Calculations on monoclinic Cr₂F₅ (dichromium pentafluoride) (space group C2/c) with r²SCAN+rVV10 yield a ρ of 3.81 g/cc, an E_compound − E_competing phases of 38 meV/atom and a cohesive energy of the solid of 4.65 eV per atom.
Calculations on triclinic AuSeO₃ (space group P-1) (start: r²SCAN) with G0W0@r²SCAN yield a lowest direct r2SCAN+G0W0 bandgap of 3.22 eV and a difference between the direct and fundamental band gaps (G0W0 from r2SCAN) of 0.10 eV.
Calculations on the (114) face of tetragonal CaPd₅Ge₂ (space group I4/mmm) with r2SCAN yield a workfunction of 4.23 eV.
With HSE06, we obtain for trigonal BiMg₃₂Nb₁₅O₇₂ (space group P3) a calculated bandgap energy of 4.20 eV.